When tetragonal AlSc6Sn (#123) (shear strain of +1.5% between the [001] and [100] directions) is calculated with HSE06, the density of states N(E) averaged over approximately E_F ± 0.2 eV is 1.327 states/eV per atom, the elastic strain energy is 0.730 meV/atom and the shearing stress (τ) is 0.702 GPa.

When CsCl-type InPd ((110) plane strained biaxially by +2.4%) is calculated with optB86b-vdW, the density of states N(E) averaged over approximately E_F ± 0.2 eV is 0.379 states/eV per atom, the mean Fermi velocity ⟨v_F⟩ is 9.443 10⁵ m/s, the elastic strain energy is 8.464 meV/atom and the half-trace of the in-plane stress tensor (compression negative) is 3.213 GPa.

When orthorhombic chromium ditelluride (#58) ((001) plane strained biaxially by -1%) is calculated with r2SCAN (remark: not the ground state), the density of states N(E) averaged over approximately E_F ± 0.2 eV is 0.556 states/eV per atom, the largest atomic spin magnetic moment is 3.101 μ_B, the elastic strain energy is 2.120 meV/atom and the half-trace of the in-plane stress tensor (compression negative) is -1.309 GPa.

We ran PBEsol on hexagonal ordered TiTe0.5Se0.5 (#187) (lattice parameters set to Zr2TeSe values) and found that its density of states N(E) averaged over approximately E_F ± 0.2 eV is 0.680 states/eV per atom and its mean Fermi velocity ⟨v_F⟩ is 2.222 10⁵ m/s.

We ran PBEsol on tetragonal CoY3Zn2 (#123) (external pressure of 2 GPa) (remark: doubtful: the average over energy may be far from the value at the Fermi level itself, and can even change the other way) and found that its density of states N(E) averaged over approximately E_F ± 0.2 eV is 0.778 states/eV per atom.

When tetragonal Al3Ru2 (#139) ([100] axis strained uniaxially by +0.75%) is calculated with PBEsol (remark: doubtful: the average over energy may be far from the value at the Fermi level itself, and can even change the other way), the density of states N(E) averaged over approximately E_F ± 0.2 eV is 0.263 states/eV per atom.

When hexagonal Ag3Pd (#194) is calculated with r2SCAN, the density of states N(E) averaged over approximately E_F ± 0.2 eV is 0.275 states/eV per atom.

We ran vdW-DF-cx on orthorhombic Fe3MnNiPd3 (#25) ((001) plane strained biaxially by +2.4%) (remark: doubtful: the average over energy may be far from the value at the Fermi level itself, and can even change the other way) and found that its density of states N(E) averaged over approximately E_F ± 0.2 eV is 0.743 states/eV per atom.